First-principles data

Q: What does CCSD(T)//ωB97X-D3(BJ) give for the SiF2⁺ + SiH3O + 2e⁻ channel in electron ionization of gas-phase SiF2(OSiH3) (remark: not checked against measurements)?
A: The thermodynamic threshold energy at 0 K is 14.45 eV.

Task: estimate the PBEsol ΔSCF on r2SCAN+rVV10 geometries result for a surface Si atom (bonded to 3 Si, and to N of the adsorbate; 0.5 Å below the adsorbate-free surface's top heavy atom) beside intact adsorbed MeNH2 on bare Si(100), with buckled dimers (p(2×2)) (coverage 0.85 per nm²).
Answer: Si 2p3/2 XPS peak position on a binding-energy scale zeroed at the adsorbate-free surface's vacuum level and calibrated with one measured line 105.02 eV and XPS chemical shift of Si 2p3/2 from the substrate component 0.68 eV

Q: What does LAK on r2SCAN geometries give for an O atom (bonded to 2 In and 2 Zn; 3.45 Å from the defect) at interstitial H (charge +1; as a hydroxyl; nearest metals In at 2.6 Å, Zn at 2.7 Å, In at 2.7 Å, In at 2.7 Å and In at 2.8 Å) in amorphous indium gallium zinc oxide with an atomic ratio of In:Ga:Zn = 2:1:2 (remark: such values missed their lab check; a learned potential made the glass)?
A: The ¹⁷O QCC (C_Q) is -1.52 MHz.

Q: What does r2SCAN with semicore states give for an In atom (bonded to 5 O at 2.04 to 2.29 Å) in amorphous indium gallium zinc oxide with an atomic ratio of In:Ga:Zn = 3:1:2 (quenched, defect-free, sample ID 2) (remark: such values missed their lab check, which had only other elements; a learned potential made the glass)?
A: The ¹¹⁵In NMR quadrupolar coupling parameter C_Q is 226 MHz.

Task: estimate the transition-state theory on optB88-vdW//r2SCAN+rVV10 result for the reaction BuNH2* → BuNH2 at a full inhibitor layer of butylamine (bound by BuNH2 + OH* → C4H10N* + H2O; 3.6 per nm²) on amorphous Al2O3 with 7.2 OH per 100 Å² of surface (1.11 nm² supercell) (remark: r2SCAN+rVV10 missed its lab check on layers' densities and losses; no saddle was found; one patch of a glass that a learned potential made; other bonds change too; the loss may only thin the layer; the slab has a lower form).
Answer: log10 of the net rate per site in s⁻¹ at 150 °C, for this reaction in the absence of competing ones 3.4, log10 of the net rate per site in s⁻¹ at 250 °C, for this reaction in the absence of competing ones 5.8, log10 of the net rate per site in s⁻¹ at 350 °C, for this reaction in the absence of competing ones 7.5 and log10 of the net rate per site in s⁻¹ at 450 °C, for this reaction in the absence of competing ones 8.7

Q: What does rev-vdW-DF2 give for the reaction CH2C* → CH2* + C* on Ni(111) (remark: this method missed its lab check)?
A: The activation barrier relative to the adsorbed reactant is 1.60 eV.

Q: What does a collision-limit estimate on ωB97M(2)//PBE0-D3(BJ) give for the gas-phase reaction Fe(tfac)2 → Fe(tfac) + tfac (tfac: trifluoroacetylacetonato) (remark: not checked against measurements; a ground state's spin is unsure)?
A: The log10 of the upper-bound first-order rate constant (s⁻¹) in the high-pressure limit at 200 °C is -33.1, the log10 of the upper-bound first-order rate constant (s⁻¹) in the high-pressure limit at 300 °C is -23.7 and the log10 of the upper-bound first-order rate constant (s⁻¹) in the high-pressure limit at 400 °C is -17.0.

Q: What does transition-state theory on r2SCAN+rVV10 give for MoO2Cl2 adsorbed on a full inhibitor layer of acetylacetone (enol) (bound by Hacac + OH* → C5H7O2* + H2O; 2.0 per nm²), less one molecule per cell, on amorphous TiO2 with 4.1 OH per 100 Å² of surface (1.46 nm² supercell) (remark: not checked against measurements; a better pose may have been missed; one patch of a glass that a learned potential made; with estimated vibrations)?
A: The Arrhenius activation energy of molecular desorption at 400 °C is 1.12 eV, the log10 A (s⁻¹), molecular desorption, 400 °C is 17.2, the decadic logarithm of the molecular desorption rate constant in s⁻¹ at 250 °C is 6.3, the decadic logarithm of the molecular desorption rate constant in s⁻¹ at 400 °C is 8.8 and the decadic logarithm of the molecular desorption rate constant in s⁻¹ at 550 °C is 10.3.